Calculated properties

| formula | symmetry | method | result |
|---|---|---|---|
| Y2Fe3CoSi4 | P-4m2 | r²SCAN | avg. Bader vol. (Y) 14.3 Å^3; avg. Bader vol. (Fe) 13.6 Å^3; avg. Bader vol. (Co) 13.9 Å^3; avg. Bader vol. (Si) 17.0 Å^3 |
| Ba3In7Sn4 | C2/m | r²SCAN | theoretical band gap Eg 0.00 eV |